crystal	space group	method	remark	enthalpy of mixing ΔH_mix from the Pmn21 end members Li₃PSe₄ and Li₃PTe₄ [meV per atom]
Li6P2Te7Se	Pm	r2SCAN	doubtful: the cell and its end members may not have kept one structure	3.052